First-principles data

PET-MAD (a learned potential) predicts that an oxygen adlayer on a Nb(110) slab strained by +1.7% has a ΔE_ads(O, θ = 1/4 ML) of -5.90 eV, an adsorption energy E_ads of the O added between 1/4 and 1/2 ML of -5.75 eV, an incremental adsorption energy of O from 1/2 to 1 ML coverage of -5.23 eV and an ω_⊥ of adsorbed O at θ = 1/4 ML of 477 1/cm.